First-principles data

1. Li2CaI4 (C2/m), (110) surface, 17.3 Å film: SevenNet-0 (machine-learned potential) surface formation energy 0.14 J/m^2
2. BaVNiP2 (I-4m2, tetragonal): MACE-MPA-0 (machine-learned potential) average volume per atom 19.6 Å3/atom